Relaxed structures from a DFT study of CN adsorbed on Al/Co-terminated CoAl(110) precovered with 4.4 N per nm²

They can include metastable forms and reference structures, such as a clean host or a free molecule. Learned potentials proposed many of the starting structures, and made any amorphous part.

A slab (Al32CCo32N5), relaxed in rev-vdW-DF2 with the first 32 atoms held:
70
Lattice="9.8332 0 0 -3.2777 9.2708 0 0 0 20" pbc="T T F"
Al 0 0 6
Co 2.458 0 6
Al 4.917 0 6
Co 7.375 0 6
Co -0.819 2.318 6
Al 1.639 2.318 6
Co 4.097 2.318 6
Al 6.555 2.318 6
Al -1.639 4.635 6
Co 0.819 4.635 6
Al 3.278 4.635 6
Co 5.736 4.635 6
Co -2.458 6.953 6
Al 0 6.953 6
Co 2.458 6.953 6
Al 4.917 6.953 6
Co 0.819 1.159 8.007
Al 3.278 1.159 8.007
Co 5.736 1.159 8.007
Al 8.194 1.159 8.007
Al 0 3.477 8.007
Co 2.458 3.477 8.007
Al 4.917 3.477 8.007
Co 7.375 3.477 8.007
Co -0.819 5.794 8.007
Al 1.639 5.794 8.007
Co 4.097 5.794 8.007
Al 6.555 5.794 8.007
Al -1.639 8.112 8.007
Co 0.819 8.112 8.007
Al 3.278 8.112 8.007
Co 5.736 8.112 8.007
Al 6.567 2.313 9.937
Al -1.637 4.631 9.947
Al -0.019 6.965 9.938
Al 0.005 0.004 10.039
Al 4.909 0.003 10.017
Al 1.667 2.345 9.961
Co 4.121 2.305 10.036
Co 0.793 4.635 10.039
Al 3.279 4.634 9.989
Co 5.757 4.653 10.049
Al 4.889 6.942 10.007
Co 2.43 6.95 10.004
Co 2.449 0.01 10.081
Co -0.795 2.317 10.077
Co 7.337 6.937 10.084
Co 4.109 9.263 10.062
Co 7.439 3.379 11.936
Co 2.475 3.482 11.94
Co -0.819 5.841 11.932
Co 5.955 1.338 12.026
Co 1.023 1.395 12.015
Al 4.909 3.508 12.049
Co 4.006 5.821 12.031
Co 0.608 7.938 12.03
Al 3.113 8.134 12.03
Al 8.318 1.093 12.123
Al 1.623 5.77 12.059
Al -1.759 8.154 12.103
Al 3.437 1.134 12.15
Al 6.712 5.616 12.236
Co 5.45 7.821 12.235
Al -0.022 3.582 12.269
N 6.53 9.233 12.593
N 1.649 9.27 12.615
N -1.578 4.59 13.007
N 5.259 6.295 13.152
C 2.301 2.122 13.459
N 1.269 2.841 13.524

A slab (Al32CCo32N5), relaxed in rev-vdW-DF2 with the first 32 atoms held:
70
Lattice="9.8332 0 0 -3.2777 9.2708 0 0 0 20" pbc="T T F"
Al 0 0 6
Co 2.458 0 6
Al 4.917 0 6
Co 7.375 0 6
Co -0.819 2.318 6
Al 1.639 2.318 6
Co 4.097 2.318 6
Al 6.555 2.318 6
Al -1.639 4.635 6
Co 0.819 4.635 6
Al 3.278 4.635 6
Co 5.736 4.635 6
Co -2.458 6.953 6
Al 0 6.953 6
Co 2.458 6.953 6
Al 4.917 6.953 6
Co 0.819 1.159 8.007
Al 3.278 1.159 8.007
Co 5.736 1.159 8.007
Al 8.194 1.159 8.007
Al 0 3.477 8.007
Co 2.458 3.477 8.007
Al 4.917 3.477 8.007
Co 7.375 3.477 8.007
Co -0.819 5.794 8.007
Al 1.639 5.794 8.007
Co 4.097 5.794 8.007
Al 6.555 5.794 8.007
Al -1.639 8.112 8.007
Co 0.819 8.112 8.007
Al 3.278 8.112 8.007
Co 5.736 8.112 8.007
Al 1.653 2.35 9.949
Co 2.446 0.041 10.033
Co 4.118 2.313 10.045
Al 6.575 2.301 10.032
Al -1.621 4.617 10.008
Al 3.27 4.632 9.966
Co 0.791 4.658 10.029
Co 2.466 6.932 9.962
Al 4.91 6.923 9.98
Al 0.003 6.993 9.963
Co 4.124 9.232 10.017
Al -3.247 9.254 10.025
Al 1.646 9.266 9.999
Co -0.813 2.301 10.095
Co 5.753 4.616 10.052
Co 7.356 6.921 10.092
Co 2.405 3.508 11.895
Co 0.814 8.104 11.903
Co 5.852 1.072 12.03
Co 1.025 1.379 12.004
Co 4.049 5.812 11.97
Co -0.683 5.985 11.995
Al 8.334 0.937 12.06
Al -0.026 3.568 12.145
Al 4.727 3.569 12.104
Al 6.799 5.559 12.114
Al 1.668 5.843 12.088
Al 3.177 8.069 12.051
Al -1.607 8.18 12.131
Al 3.452 1.081 12.217
Co 5.592 7.73 12.182
Co 7.313 3.035 12.334
N -3.232 9.179 12.567
N -1.547 4.537 12.701
N 5.83 2.461 13.103
N 5.348 6.174 13.078
C 2.303 2.184 13.421
N 1.229 2.846 13.469

A slab (Al32CCo32N5), relaxed in rev-vdW-DF2 with the first 32 atoms held:
70
Lattice="9.8332 0 0 -3.2777 9.2708 0 0 0 20" pbc="T T F"
Al 0 0 6
Co 2.458 0 6
Al 4.917 0 6
Co 7.375 0 6
Co -0.819 2.318 6
Al 1.639 2.318 6
Co 4.097 2.318 6
Al 6.555 2.318 6
Al -1.639 4.635 6
Co 0.819 4.635 6
Al 3.278 4.635 6
Co 5.736 4.635 6
Co -2.458 6.953 6
Al 0 6.953 6
Co 2.458 6.953 6
Al 4.917 6.953 6
Co 0.819 1.159 8.007
Al 3.278 1.159 8.007
Co 5.736 1.159 8.007
Al 8.194 1.159 8.007
Al 0 3.477 8.007
Co 2.458 3.477 8.007
Al 4.917 3.477 8.007
Co 7.375 3.477 8.007
Co -0.819 5.794 8.007
Al 1.639 5.794 8.007
Co 4.097 5.794 8.007
Al 6.555 5.794 8.007
Al -1.639 8.112 8.007
Co 0.819 8.112 8.007
Al 3.278 8.112 8.007
Co 5.736 8.112 8.007
Al 1.637 2.315 9.947
Al 4.935 6.943 9.942
Al 9.83 0.005 10
Co 4.094 2.33 10.025
Al 6.538 2.291 9.989
Al -1.637 4.628 10.05
Al 3.289 4.631 10.003
Al 0.024 6.959 10.001
Co 2.485 6.952 9.994
Co -0.829 9.26 10.028
Al 1.641 9.266 9.985
Co 4.108 9.252 10
Co 8.996 2.331 10.069
Co 0.813 4.637 10.056
Co 5.754 4.622 10.08
Co -2.428 6.954 10.077
Al 3.336 1.129 12.045
Co 5.803 1.064 11.985
Co 0.874 1.384 12.004
Co 2.299 3.324 12.008
Al 1.81 5.772 12.016
Co 4.311 5.909 12.003
Co 5.706 7.884 11.986
Co 0.933 8.073 12.009
Al 8.23 1.028 12.069
Co 7.277 3.185 12.077
Al 4.811 3.506 12.106
Al 6.694 5.709 12.14
Al 3.317 8.096 12.096
Al -1.771 8.281 12.094
Al -0.092 3.559 12.16
Co -0.507 6.079 12.243
N 3.288 4.631 12.614
N -1.59 4.672 12.619
N 9.794 0.026 12.669
N -0.361 7.637 13.104
C 5.885 2.147 13.406
N 5.81 3.245 13.936

A slab (Al32CCo32N5), relaxed in rev-vdW-DF2 with the first 32 atoms held:
70
Lattice="9.8332 0 0 -3.2777 9.2708 0 0 0 20" pbc="T T F"
Al 0 0 6
Co 2.458 0 6
Al 4.917 0 6
Co 7.375 0 6
Co -0.819 2.318 6
Al 1.639 2.318 6
Co 4.097 2.318 6
Al 6.555 2.318 6
Al -1.639 4.635 6
Co 0.819 4.635 6
Al 3.278 4.635 6
Co 5.736 4.635 6
Co -2.458 6.953 6
Al 0 6.953 6
Co 2.458 6.953 6
Al 4.917 6.953 6
Co 0.819 1.159 8.007
Al 3.278 1.159 8.007
Co 5.736 1.159 8.007
Al 8.194 1.159 8.007
Al 0 3.477 8.007
Co 2.458 3.477 8.007
Al 4.917 3.477 8.007
Co 7.375 3.477 8.007
Co -0.819 5.794 8.007
Al 1.639 5.794 8.007
Co 4.097 5.794 8.007
Al 6.555 5.794 8.007
Al -1.639 8.112 8.007
Co 0.819 8.112 8.007
Al 3.278 8.112 8.007
Co 5.736 8.112 8.007
Co 2.441 0.049 10.03
Co 4.093 2.287 10.011
Al 6.55 2.296 10.005
Al 1.64 2.365 9.955
Al -1.625 4.636 10.011
Al 3.273 4.623 9.971
Co 5.765 4.623 10.047
Co 0.792 4.667 10.037
Co 2.467 6.929 9.967
Al 4.904 6.924 9.982
Al 0 7.002 9.967
Al -3.245 9.266 10.026
Al 1.641 9.257 9.986
Co 8.995 2.305 10.112
Co 7.349 6.933 10.099
Co 4.137 9.254 10.052
Co 2.437 3.515 11.926
Co 0.808 8.142 11.904
Co 5.738 1.141 12.03
Co 1.002 1.416 11.988
Al 4.813 3.464 12.013
Co 4.063 5.774 11.997
Co -0.693 6.002 11.988
Al 3.163 8.098 12.031
Al 8.429 0.928 12.13
Al -0.052 3.609 12.134
Al 6.742 5.586 12.138
Al 1.665 5.862 12.099
Al -1.594 8.195 12.139
Co 7.199 3.128 12.238
Co 5.566 7.757 12.153
Al 3.395 1.105 12.259
N -3.181 9.151 12.616
N -1.595 4.573 12.686
N 7.012 1.604 13.127
N 5.305 6.273 13.111
C 2.216 2.185 13.466
N 1.175 2.894 13.47

A slab (Al32CCo32N5), relaxed in rev-vdW-DF2 with the first 32 atoms held:
70
Lattice="9.8332 0 0 -3.2777 9.2708 0 0 0 20" pbc="T T F"
Al 0 0 6
Co 2.458 0 6
Al 4.917 0 6
Co 7.375 0 6
Co -0.819 2.318 6
Al 1.639 2.318 6
Co 4.097 2.318 6
Al 6.555 2.318 6
Al -1.639 4.635 6
Co 0.819 4.635 6
Al 3.278 4.635 6
Co 5.736 4.635 6
Co -2.458 6.953 6
Al 0 6.953 6
Co 2.458 6.953 6
Al 4.917 6.953 6
Co 0.819 1.159 8.007
Al 3.278 1.159 8.007
Co 5.736 1.159 8.007
Al 8.194 1.159 8.007
Al 0 3.477 8.007
Co 2.458 3.477 8.007
Al 4.917 3.477 8.007
Co 7.375 3.477 8.007
Co -0.819 5.794 8.007
Al 1.639 5.794 8.007
Co 4.097 5.794 8.007
Al 6.555 5.794 8.007
Al -1.639 8.112 8.007
Co 0.819 8.112 8.007
Al 3.278 8.112 8.007
Co 5.736 8.112 8.007
Co 2.416 0.044 10.008
Al 4.914 0.003 9.992
Al 1.635 2.349 9.985
Co 4.088 2.324 9.981
Al 6.555 2.293 10.009
Al 3.262 4.648 9.972
Co 5.758 4.601 10.037
Co 0.782 4.651 10.047
Al 8.183 4.651 9.997
Co 2.459 6.95 9.983
Al 4.905 6.917 9.994
Al 0.005 7.002 9.969
Al 6.555 9.255 10.032
Co -0.817 2.319 10.123
Co 7.365 6.962 10.061
Co 4.128 9.254 10.068
Co 3.949 5.79 11.946
Co 0.76 8.186 11.909
Co 5.687 1.188 12.038
Co 2.416 3.519 11.992
Al 6.592 5.689 12.045
Co -0.784 6.072 11.988
Al 8.375 0.962 12.126
Al 3.335 1.169 12.053
Al 4.774 3.521 12.058
Al -0.231 3.699 12.119
Al 1.594 5.899 12.106
Co 5.509 7.826 12.126
Al 3.133 8.124 12.093
Co 0.971 1.514 12.178
Co 7.114 3.2 12.227
Al -1.649 8.248 12.153
N -3.182 9.247 12.62
N 8.082 4.694 12.667
N 6.986 1.669 13.118
N 1.18 3.017 13.116
C 5.166 6.57 13.397
N 5.047 5.426 13.822

A slab (Al32Co32N4), relaxed in rev-vdW-DF2 with the first 32 atoms held:
68
Lattice="9.8332 0 0 -3.2777 9.2708 0 0 0 20" pbc="T T F"
Al 0 0 6
Co 2.458 0 6
Al 4.917 0 6
Co 7.375 0 6
Co -0.819 2.318 6
Al 1.639 2.318 6
Co 4.097 2.318 6
Al 6.555 2.318 6
Al -1.639 4.635 6
Co 0.819 4.635 6
Al 3.278 4.635 6
Co 5.736 4.635 6
Co -2.458 6.953 6
Al 0 6.953 6
Co 2.458 6.953 6
Al 4.917 6.953 6
Co 0.819 1.159 8.007
Al 3.278 1.159 8.007
Co 5.736 1.159 8.007
Al 8.194 1.159 8.007
Al 0 3.477 8.007
Co 2.458 3.477 8.007
Al 4.917 3.477 8.007
Co 7.375 3.477 8.007
Co -0.819 5.794 8.007
Al 1.639 5.794 8.007
Co 4.097 5.794 8.007
Al 6.555 5.794 8.007
Al -1.639 8.112 8.007
Co 0.819 8.112 8.007
Al 3.278 8.112 8.007
Co 5.736 8.112 8.007
Co 2.436 0.037 10.01
Co 4.129 2.32 10.013
Al 6.57 2.296 10.02
Al 1.654 2.357 9.965
Al -1.617 4.614 10.016
Al 3.265 4.63 9.986
Co 0.79 4.673 10.006
Co 2.461 6.931 9.973
Al 4.913 6.924 9.997
Al 0.009 7 9.971
Co 4.116 9.229 10.013
Al -3.257 9.253 10.018
Al 1.635 9.27 9.998
Co 9.016 2.299 10.076
Co 5.752 4.609 10.064
Co 7.362 6.925 10.09
Co 2.396 3.511 11.895
Co 0.799 8.156 11.918
Al 8.306 0.947 12.047
Co 5.82 1.09 12.027
Co 0.946 1.357 11.995
Co 4.043 5.813 11.992
Co -0.689 6.009 11.993
Al 3.331 1.197 12.12
Al 0.037 3.545 12.141
Al 6.797 5.57 12.109
Al 1.663 5.831 12.131
Al 3.162 8.082 12.059
Al -1.611 8.198 12.136
Al 4.699 3.562 12.154
Co 5.557 7.748 12.235
Co 7.309 3.055 12.278
N -1.525 4.531 12.641
N -3.246 9.193 12.578
N 5.863 2.467 13.106
N 5.356 6.171 13.092
